{"compound": "Mo9Si", "space_group": "P6_3/mmc, no. 194", "method": "r2SCAN", "formation energy [eV per atom]": 0.20}
{"compound": "Sr2ZnGeS5", "space_group": "Pbca, no. 61", "method": "r2SCAN+rVV10", "formation energy [eV per atom]": -1.49}
{"compound": "BiRu3O9", "space_group": "P3c1, no. 158", "method": "r2SCAN+rVV10", "formation energy [eV per atom]": -1.02}
{"compound": "NiGaTe2", "space_group": "P3m1, no. 156", "method": "r2SCAN+rVV10", "formation energy [eV per atom]": -0.29}